Calculated properties

Formula, Space group, Case, Functional, Remark, Result
PdAl, P213, "Zn substituting for Al, 1 in 16", HSE06, -, DOS within ~0.4 eV of E_F 0.260 states/eV per atom
Co2NiAgAl4, "C2/m, no. 12", -, BLYP, -, DOS within ~0.4 eV of E_F 0.470 states/eV per atom
rock-salt CdO, -, "Cd-site As (AsCd), sublattice concentration 1/16", r²SCAN, -, DOS within ~0.4 eV of E_F 0.047 states/eV per atom
Rh7Co2, P-31m, "neutral Co vacancy, 27-atom cell", HSEsol, not the ground state, DOS within ~0.4 eV of E_F 0.773 states/eV per atom; spin polarisation near the Fermi level -11.48 %; total magnetic moment per cell 26.09 μ_B; maximum site-projected spin moment 2.477 μ_B